First-principles data

Q: What does rMS-RPBEl give for rhombohedral Fe4Mn3 (space group No. 146)?
A: The D(E) averaged from about 0.4 eV below to about 0.4 eV above E_F is 0.994 states/eV per atom, the spin polarization near the Fermi level is 43.03 % and the maximum spin magnetic moment on a single atom is 2.302 μB.

Task: estimate the r2SCAN result for Ru3Co2Rh3 (space group Pmm2).
Answer: average bond length from Co to its 12 closest atoms 2.642 Å

Task: estimate the WC result for monoclinic Na2HOBr (space group No. 11).
Answer: calculated largest energy gap near the Fermi level 3.537 eV and calculated energy separation between the highest filled and lowest empty states 3.537 eV

Task: estimate the PBEsol result for a neutral oxygen vacancy (site 2 of 4) in orthorhombic VTiW2O8 (space group No. 44) (36-atom cell, from the pure elements) (remark: doubtful: the cell isn't fully relaxed).
Answer: ΔE_f 5.15 eV

Task: estimate the PET-OMAD-S (machine-learned potential) result for orthorhombic Si4CSn3 (space group No. 25).
Answer: mean atomic volume 21.5 Å3/atom

Task: estimate the PBEsol result for Rb3NiO2 (space group P42/mnm).
Answer: mean atomic volume 23.4 Å3/atom

Q: What does PBEsol give for monoclinic Fe10Si (space group No. 12)?
A: The D(E) averaged from about 0.4 eV below to about 0.4 eV above E_F is 0.901 states/eV per atom, the spin polarization near the Fermi level is 24.96 %, the shear modulus (VRH average) is 103.5 GPa, the isotropic Young's modulus in the Voigt–Reuss–Hill (VRH) scheme is 268.4 GPa, the maximum spin magnetic moment on a single atom is 2.219 μB and the ν_H is 0.297.

Task: estimate the r2SCAN result for Y2ZnIn (space group P4/mmm).
Answer: D(E) averaged from about 0.2 eV below to about 0.2 eV above E_F 0.643 states/eV per atom and Fermi-surface average of v_F 3.809 10⁵ m/s

Q: What does r2SCAN give for a bismuth atom occupying a tellurium lattice site (next to 4 Ge and 2 Sn) in monoclinic Sn3Ge3Se4Te2 (space group No. 8) (1 in 6)?
A: The a-axis lattice constant is 18.33 Å, the b is 4.136 Å, the unit-cell parameter c is 8.844 Å, the average bond length at the dopant site (6 nearest neighbors) is 3.047 Å and the relative change in volume per atom is -0.183 %.

Task: estimate the HSE12s+SOC result for a (100)-oriented surface of tetragonal SnNiRhLaSb (space group No. 129) (4.4 Å film).
Answer: D(E) averaged from about 0.2 eV below to about 0.2 eV above E_F 0.499 states/eV per atom

Task: estimate the PBEsol result for a calcium atom occupying a gadolinium lattice site in cubic InCu4Gd (space group No. 216) (1 in 4) (remark: doubtful).
Answer: total spin magnetic moment of the cell 21 μB and maximum spin magnetic moment on a single atom 6.784 μB

Q: What does PBEsol give for a neutral tungsten vacancy in monoclinic ordered W0.5Mo0.5Si0.5Ge1.5 (space group No. 8) (36-atom cell)?
A: The D(E) averaged from about 0.4 eV below to about 0.4 eV above E_F is 0.202 states/eV per atom.

Q: What does OFR2 give for C substituting for B in FeNiB (space group Pnma) (1 in 8) (remark: doubtful: it includes the strain energy of another functional's geometry)?
A: The energy of substitution is 1.51 eV.

Q: What does PBEsol give for a (100) surface slab of CuPd2Sc (about 10 Å thick ({110} on the underlying tetragonal axes), with Au for the outermost Cu)?
A: The mean NN distance is 2.667 Å, the distance between the outermost atomic planes is 8.365 Å and the nearest-neighbor distance between a substituted site and the rest of the film is 2.784 Å.

Q: What does r2SCAN+rVV10 give for orthorhombic ordered MgHfSb0.25As0.75 (space group No. 38)?
A: The D(E) averaged from about 0.4 eV below to about 0.4 eV above E_F is 0.397 states/eV per atom.

Task: estimate the rVV10 result for a neutral S-on-Pt antisite (next to 3 S and 3 Se) in SnPt3S4Se4 (space group Cm) (36-atom cell, from the pure elements) (remark: doubtful).
Answer: ΔE_f 1.92 eV